the gas-phase dissociative electron attachment e⁻ + tBuNHNH2 → tBu⁻ + N2H3, parent molecule: tert-butylhydrazine by ωB97M-V//ωB97X-D3(BJ) (remark: not checked against measurements) -> thermochemical threshold E$_{th}$(0 K) 2.86 eV
gas-phase EI fragmentation SnBrI + e⁻ → [SnBr]⁺ + I + 2e⁻ by r2SCAN-D4//ωB97X-D3(BJ) (remark: not checked against measurements) -> thermochemical threshold E$_{th}$(0 K) 9.89 eV
polar dissociation of an isolated RuF3 molecule to RuF2⁺ and F⁻ by electron impact by CCSD(T)//ωB97X-D3(BJ) (remark: not checked against measurements) -> thermochemical threshold E$_{th}$(0 K) 10.26 eV
electron-impact dissociative attachment of NiHF gas forming NiF and H⁻ by PBE0-D3(BJ)//ωB97X-D3(BJ) (remark: not checked against measurements) -> thermochemical threshold E$_{th}$(0 K) 2.23 eV
reaction CH$_2$FCHF$_2$(g) + e⁻ → CH$_2$FCHF⁻(g, weakly bound fragment complex) + F(g), parent molecule: 1,1,2-trifluoroethane by CCSD(T)//ωB97X-D3(BJ) (remark: not checked against measurements) -> thermochemical threshold E$_{th}$(0 K) 2.87 eV
gas-phase dissociative ionization e⁻ + PCl2(OiPr) → PCl(OiPr)⁺ + Cl + 2 e⁻ by B2GP-PLYP-D3(BJ)//ωB97X-D3(BJ) (remark: not checked against measurements) -> thermochemical threshold E$_{th}$(0 K) 10.67 eV
gas-phase dissociative ionization e⁻ + GeMe2(OMe)2 → GeMe2(OMe) + OCH3⁺ (rearranged) + 2 e⁻ by B2GP-PLYP-D3(BJ)//ωB97X-D3(BJ) (remark: not checked against measurements) -> thermochemical threshold E$_{th}$(0 K) 11.26 eV
the gas-phase dissociative ionization e⁻ + WCl3Br2 → WCl3Br⁺ + Br + 2 e⁻ by B2GP-PLYP-D3(BJ)//ωB97X-D3(BJ) (remark: not checked against measurements) -> thermochemical threshold E$_{th}$(0 K) 10.18 eV
the gas-phase dissociative electron attachment e⁻ + C5Me5 → C10H14⁻ (SMILES C=C1C(C)=C(C)C(C)=C1C) + H, parent molecule: pentamethylcyclopentadienyl radical by PBE0-D3(BJ)//ωB97X-D3(BJ) (remark: not checked against measurements) -> thermochemical threshold E$_{th}$(0 K) 1.98 eV
gas-phase dissociative ionization e⁻ + c-Si5H10 → H9Si5⁺ (SMILES [SiH]1[SiH2][SiH2][SiH2][SiH2]1) + H + 2 e⁻, parent molecule: cyclopentasilane by PBE0-D3(BJ)//ωB97X-D3(BJ) (remark: not checked against measurements) -> thermochemical threshold E$_{th}$(0 K) 10.20 eV
gas-phase ion-pair dissociation e⁻ + CHF$_2$Cl → CF$_2$Cl⁺ + H⁻ + e⁻ by PBE0-D3(BJ)//ωB97X-D3(BJ) (remark: not checked against measurements) -> thermochemical threshold E$_{th}$(0 K) 12.07 eV
gas-phase dissociative ionization e⁻ + MgH(NEtMe) → Mg(NEtMe) + H⁺ + 2 e⁻ by PBE0-D3(BJ)//ωB97X-D3(BJ) (remark: not checked against measurements) -> thermochemical threshold E$_{th}$(0 K) 16.44 eV